Computed values

At the HSE06 level, a vacancy of Al next to interstitial H in θ-Al2O3 [C2/m] (charge 0, spin 1, on the Al site with 4 O at a mean 1.77 Å, about C1 symmetry) shows a total net spin on aluminum atoms of -0.03 electrons, a total net spin on hydrogen atoms of 0.00 electrons and a total net spin on oxygen atoms of 2.03 electrons. According to PBEsol on HSE06 geometries, the Co<sub>Al</sub> defect in wurtzite AlN (defect charge 0, total spin 2, approximate point group Cs) (remark: not a gapped ground state in this method) has a total net spin on aluminum atoms of 0.17 electrons, a total net spin on cobalt atoms of 2.74 electrons and a total net spin on nitrogen atoms of 1.10 electrons.